Calculated properties

crystal  space group  functional  remark  top zone-centre optical mode [1/cm]
CdHgSSe  Pmn21  PET-OMAD-S (machine-learned potential)  without LO-TO splitting  280
Pd<sub>7</sub>Cu<sub>4</sub>In  P-1  SevenNet-0 (machine-learned potential)  without LO-TO splitting  202
SnAu<sub>2</sub>F<sub>8</sub>  P-1  rVV10  without LO-TO splitting  603
W<sub>4</sub>Mo<sub>4</sub>Cr  Fmmm  GGA-PBEsol  without LO-TO splitting  261
SrYGa<sub>4</sub>  I-4m2  GGA-PBEsol  without LO-TO splitting  253
MnRh<sub>5</sub>Cu<sub>2</sub>  I4/mmm  PET-OMat-S (machine-learned potential)  without LO-TO splitting  242
Zr<sub>8</sub>N<sub>3</sub>O<sub>2</sub>  C2/m  GGA-PBEsol  without LO-TO splitting  561
YCu<sub>4</sub>Al<sub>2</sub>  I4/mmm  GGA-PBEsol  without LO-TO splitting  479
NiCu<sub>2</sub>Zn<sub>3</sub>  P-3m1  GGA-PBEsol  without LO-TO splitting  229
Mn<sub>5</sub>FeCo<sub>6</sub>  Cmmm  MEAM (force field)  without LO-TO splitting  286
ZrWSi  Pnma  PET-MAD-S 1.6 (machine-learned potential)  without LO-TO splitting  385
MgPb4S2Se3  R3m  GGA-PBEsol  without LO-TO splitting  253
ScNbB<sub>3</sub>  Cmcm  GGA-PBEsol  without LO-TO splitting  794
InZnVF6  P312  r2SCAN meta-GGA  without LO-TO splitting  502
MoRu<sub>4</sub>Co  P-6m2  GGA-PBEsol  without LO-TO splitting  281
Mg<sub>2</sub>InN  R-3m  PET-OMat-S (machine-learned potential)  without LO-TO splitting  474